DFT results

| Compound | System | Functional | Remark | Result |
|---|---|---|---|---|
| dissociation of adsorbed SiN into adsorbed N and Si on Si-terminated tetragonal WSi2(112) | - | harmonic transition-state theory on RPBE//rev-vdW-DF2 | the surface itself rearranges; the saddle has no imaginary mode on a rigid slab | log10(k1/s⁻¹), forward step, T = 200 °C 7.7; log10(k1/s⁻¹), forward step, T = 300 °C 8.7; log10(k1/s⁻¹), forward step, T = 400 °C 9.3 |
| reaction cyclo[C(CHCH3)CCHCHCH]* → cyclo[C(CCH3)CCHCHCH]* + H* on Si-terminated NiSi2(111) | - | harmonic transition-state theory on r²SCAN+rVV10//rev-vdW-DF2 | the same calculation in rev-vdW-DF2 missed its lab check on barriers | log10(k1/s⁻¹), forward step, T = 200 °C 0.8; log10(k1/s⁻¹), forward step, T = 300 °C 3.0; log10(k1/s⁻¹), forward step, T = 400 °C 4.6; log10 of the reverse rate constant in s⁻¹ at 300 °C, per site at unit coverages 5.2 |
| elementary step CH3CHCH* → CH2CHCH* + H* at the Hf/N-terminated (100) surface of HfN | - | harmonic transition-state theory on rev-vdW-DF2 | this method missed its lab check on barriers; the program warned about an electronic state | log10(k1/s⁻¹), forward step, T = 200 °C 0.7; log10(k1/s⁻¹), forward step, T = 300 °C 2.6; log10(k1/s⁻¹), forward step, T = 400 °C 4.0; log10 of the reverse rate constant in s⁻¹ at 300 °C, per site at unit coverages 0.9 |
| the reaction Ta((CH3)3CN)(NH2)* → Ta(NH2)* + (CH3)3CN* on N-terminated ε-TaN(10-11) | - | harmonic transition-state theory on optB88-vdW//rev-vdW-DF2 | the same calculation in rev-vdW-DF2 missed its lab check on barriers | log10(k1/s⁻¹), forward step, T = 200 °C 0.8; log10(k1/s⁻¹), forward step, T = 300 °C 3.0; log10(k1/s⁻¹), forward step, T = 400 °C 4.6; log10 of the reverse rate constant in s⁻¹ at 300 °C, per site at unit coverages 5.5 |
| the reaction Ru(chd)(CO)3* → Ru(chd)(CO)2* + CO* on Ru(0001) precovered with 7.5 H per nm² | 1.59 nm² cell, chd: 1,3-cyclohexadiene | harmonic transition-state theory on rev-vdW-DF2 | this method missed its lab check on clean surfaces' barriers; may be too fast, as any rise to the separated fragments isn't counted | log10(k1/s⁻¹), forward step, T = 200 °C 11.6; log10(k1/s⁻¹), forward step, T = 300 °C 11.9; log10(k1/s⁻¹), forward step, T = 400 °C 12.1; log10(reaction probability per collision from the gas) at 300 °C, site blocking by the layer ignored 0.0 |
| H-transfer step from adsorbed CH3CH2C(O)CHCHCHCH to the Mo(110) surface, CH3CH2C(O)CHCHCHCH* → CH3CH2C(O)CHCHCCH* + H* | - | harmonic transition-state theory on optB88-vdW//rev-vdW-DF2 | the same calculation in rev-vdW-DF2 missed its lab check on barriers | log10(k1/s⁻¹), forward step, T = 200 °C 10.0; log10(k1/s⁻¹), forward step, T = 300 °C 10.6; log10(k1/s⁻¹), forward step, T = 400 °C 10.9; log10 of the reverse rate constant in s⁻¹ at 300 °C, per site at unit coverages 4.0 |
| reaction Ir(EtCp)(cod)* → Ir(cyclo[CCH2CH2CHCHCH2CH2CH])(EtCp)* + H* on Ir(211) | cod: 1,5-cyclooctadiene | harmonic transition-state theory on r²SCAN+rVV10//rev-vdW-DF2 | the same calculation in rev-vdW-DF2 missed its lab check on barriers | log10(k1/s⁻¹), forward step, T = 200 °C 11.7; log10(k1/s⁻¹), forward step, T = 300 °C 12.1; log10(k1/s⁻¹), forward step, T = 400 °C 12.3; log10 of the reverse rate constant in s⁻¹ at 300 °C, per site at unit coverages -5.2; log10 of the reactive sticking coefficient at 300 °C 0.0 |
| the reaction SiCl2I* → SiClI* + Cl* on Si-terminated ZrSi2(021) (axes c < a < b) | - | harmonic transition-state theory on rev-vdW-DF2 | this method missed its lab check on barriers; the barrier may be too low, as DFT didn't follow the whole path | log10(k1/s⁻¹), forward step, T = 200 °C 9.7; log10(k1/s⁻¹), forward step, T = 300 °C 10.1; log10(k1/s⁻¹), forward step, T = 400 °C 10.5; log10 of the reverse rate constant in s⁻¹ at 300 °C, per site at unit coverages 3.7 |
| the reaction SiIOC(CH3)(CHC(CH3)(O))* → acac* + SiI* on Si-terminated CoSi2(111) | acac: acetylacetonate | harmonic transition-state theory on rev-vdW-DF2 | this method missed its lab check on barriers | log10(k1/s⁻¹), forward step, T = 200 °C -0.7; log10(k1/s⁻¹), forward step, T = 300 °C 1.8; log10(k1/s⁻¹), forward step, T = 400 °C 3.6; log10 of the reverse rate constant in s⁻¹ at 300 °C, per site at unit coverages 3.4 |
| the reaction AlH(CH3)* → AlH* + CH3* on Al/Rh-terminated RhAl(110) | - | harmonic transition-state theory on r²SCAN+rVV10//rev-vdW-DF2 | the same calculation in rev-vdW-DF2 missed its lab check on barriers; a bond is so stretched that an adsorbate may be little more than its pieces; the barrier may be far too high, as the path may not begin at the reactant's lowest pose | log10(k1/s⁻¹), forward step, T = 200 °C -3.3; log10(k1/s⁻¹), forward step, T = 300 °C -0.6; log10(k1/s⁻¹), forward step, T = 400 °C 1.3 |
| H-transfer step from adsorbed NH2N to the Rh(111) surface, NH2N* → NHN* + H* | - | harmonic transition-state theory on RPBE//rev-vdW-DF2 | - | log10(k1/s⁻¹), forward step, T = 200 °C 0.1; log10(k1/s⁻¹), forward step, T = 300 °C 2.3; log10(k1/s⁻¹), forward step, T = 400 °C 3.9; log10 of the reverse rate constant in s⁻¹ at 300 °C, per site at unit coverages 2.8 |
| HCl* + O* → OH* + Cl* on tetragonal MoSi2 (112), Si-terminated surface | - | harmonic transition-state theory on RPBE//rev-vdW-DF2 | the surface itself rearranges | log10 of the forward reaction rate per site in s⁻¹ at unit coverages and 200 °C 10.9; log10 of the forward reaction rate per site in s⁻¹ at unit coverages and 300 °C 11.0; log10 of the forward reaction rate per site in s⁻¹ at unit coverages and 400 °C 11.0; log10 of the reverse rate constant in s⁻¹ at 300 °C, per site at unit coverages -4.3 |
| reaction AlCpI2* → AlCpI* + I* on Al/Co-terminated CoAl(110) | - | harmonic transition-state theory on r²SCAN+rVV10//rev-vdW-DF2 | the same calculation in rev-vdW-DF2 missed its lab check on barriers; a bond is so stretched that an adsorbate may be little more than its pieces; close to its periodic image, so may depend on the cell's size; the barrier may be far too high, as the path may not begin at the reactant's lowest pose; no saddle was found on the path; the slab's lower magnetic state isn't used | log10(k1/s⁻¹), forward step, T = 200 °C 7.0; log10(k1/s⁻¹), forward step, T = 300 °C 8.2; log10(k1/s⁻¹), forward step, T = 400 °C 9.0 |
| H-transfer step from adsorbed C2H2 to the Pt(111) surface, C2H2* → CHC* + H* | - | harmonic transition-state theory on RPBE//rev-vdW-DF2 | - | log10(k1/s⁻¹), forward step, T = 200 °C -0.1; log10(k1/s⁻¹), forward step, T = 300 °C 2.3; log10(k1/s⁻¹), forward step, T = 400 °C 3.9; log10 of the reverse rate constant in s⁻¹ at 300 °C, per site at unit coverages 7.2; log10 of the reactive sticking coefficient at 300 °C 0.0 |
| reaction cyclo[CH(SiI3)CHCHCHCH]* → cyclo[CH(SiI2)CHCHCHCH]* + I* on Si-terminated C49-TiSi2(021) (axes a < c < b) | - | harmonic transition-state theory on RPBE//rev-vdW-DF2 | the reactant is unbound in this method, so this means little | log10(k1/s⁻¹), forward step, T = 200 °C 6.6; log10(k1/s⁻¹), forward step, T = 300 °C 7.7; log10(k1/s⁻¹), forward step, T = 400 °C 8.4 |
| the reaction Ta(CH3NCH2)(N(CH3)2)4* → Ta(N(CH3)2)4* + CH3NCH2* on Al-terminated Al3Ta(110) | - | harmonic transition-state theory on r²SCAN+rVV10//rev-vdW-DF2 | the same calculation in rev-vdW-DF2 missed its lab check on barriers | log10(k1/s⁻¹), forward step, T = 200 °C 3.0; log10(k1/s⁻¹), forward step, T = 300 °C 5.0; log10(k1/s⁻¹), forward step, T = 400 °C 6.4; log10 of the reverse rate constant in s⁻¹ at 300 °C, per site at unit coverages -1.3 |
| SiH2CH3* → SiHCH3* + H* on the Si-terminated Mo5Si3(110) surface | - | harmonic transition-state theory on r²SCAN+rVV10//rev-vdW-DF2 | the same calculation in rev-vdW-DF2 missed its lab check on barriers; the barrier may be too low, as DFT didn't follow the whole path | log10(k1/s⁻¹), forward step, T = 200 °C 6.9; log10(k1/s⁻¹), forward step, T = 300 °C 8.0; log10(k1/s⁻¹), forward step, T = 400 °C 8.7; log10 of the reverse rate constant in s⁻¹ at 300 °C, per site at unit coverages 6.7 |
| bond scission in SiClI2* yielding SiClI* + I* on Si-terminated TiSi(210) (axes chosen so that b < c < a) | - | harmonic transition-state theory on optB88-vdW//rev-vdW-DF2 | the same calculation in rev-vdW-DF2 missed its lab check on barriers; no saddle, as the path falls straight to the products | log10(k1/s⁻¹), forward step, T = 200 °C 13.0; log10(k1/s⁻¹), forward step, T = 300 °C 13.1; log10(k1/s⁻¹), forward step, T = 400 °C 13.1; log10 of the reverse rate constant in s⁻¹ at 300 °C, per site at unit coverages 11.9 |
| reaction Ir(Me-amd)(CO)* → Ir(CO)* + Me-amd* on Si-terminated IrSi(011) (axes b < a < c) | Me-amd: N,N'-dimethylacetamidinate | harmonic transition-state theory on r²SCAN+rVV10//rev-vdW-DF2 | the same calculation in rev-vdW-DF2 missed its lab check on barriers | log10(k1/s⁻¹), forward step, T = 200 °C 5.5; log10(k1/s⁻¹), forward step, T = 300 °C 6.7; log10(k1/s⁻¹), forward step, T = 400 °C 7.5; log10 of the reverse rate constant in s⁻¹ at 300 °C, per site at unit coverages 6.3 |
| Mo(NH3)F4* → Mo(NH2)(HF)F3* on the Mo/N-terminated β-Mo2N(001) surface | - | harmonic transition-state theory on rev-vdW-DF2 | this method missed its lab check on barriers | log10(k1/s⁻¹), forward step, T = 200 °C 1.9; log10(k1/s⁻¹), forward step, T = 300 °C 3.6; log10(k1/s⁻¹), forward step, T = 400 °C 4.8; log₁₀ of the backward rate constant kb (s⁻¹) at 300 °C 10.2 |
| reaction Al(acac)(CH3)2* → Al(acac)(CH3)* + CH3* on Al-terminated RuAl(100) | acac: acetylacetonate | harmonic transition-state theory on r²SCAN+rVV10//rev-vdW-DF2 | the same calculation in rev-vdW-DF2 missed its lab check on barriers; no saddle, as the path falls straight to the products | log10(k1/s⁻¹), forward step, T = 200 °C 8.3; log10(k1/s⁻¹), forward step, T = 300 °C 8.9; log10(k1/s⁻¹), forward step, T = 400 °C 9.4; log10 of the reverse rate constant in s⁻¹ at 300 °C, per site at unit coverages 9.0; log10 of the reactive sticking coefficient at 300 °C 0.0 |
| H-transfer step from adsorbed NH2N to the Ni(111) surface, NH2N* → NHN* + H* | - | harmonic transition-state theory on r²SCAN+rVV10//rev-vdW-DF2 | the same calculation in rev-vdW-DF2 missed its lab check on barriers | log10(k1/s⁻¹), forward step, T = 200 °C 2.8; log10(k1/s⁻¹), forward step, T = 300 °C 4.5; log10(k1/s⁻¹), forward step, T = 400 °C 5.7; log10 of the reverse rate constant in s⁻¹ at 300 °C, per site at unit coverages 5.1 |
| the reaction HCHO* → HCO* + H* on Al-terminated Al3Ti(110) | - | harmonic transition-state theory on r²SCAN+rVV10//rev-vdW-DF2 | the same calculation in rev-vdW-DF2 missed its lab check on barriers | log10(k1/s⁻¹), forward step, T = 200 °C 5.9; log10(k1/s⁻¹), forward step, T = 300 °C 7.2; log10(k1/s⁻¹), forward step, T = 400 °C 8.2; log10 of the reverse rate constant in s⁻¹ at 300 °C, per site at unit coverages 9.7; log10 of the reactive sticking coefficient at 300 °C 0.0 |
| reaction Cu(P(CH3)3)* → Cu* + P(CH3)3* on Al-terminated θ-CuAl2(001) precovered with 10.9 Al per nm² | 1.46 nm² cell | harmonic transition-state theory on rev-vdW-DF2 | this method missed its lab check on clean surfaces' barriers | log10(k1/s⁻¹), forward step, T = 200 °C 5.6; log10(k1/s⁻¹), forward step, T = 300 °C 6.9; log10(k1/s⁻¹), forward step, T = 400 °C 7.8; log10 of the reverse rate constant in s⁻¹ at 300 °C, per site at unit coverages 7.1 |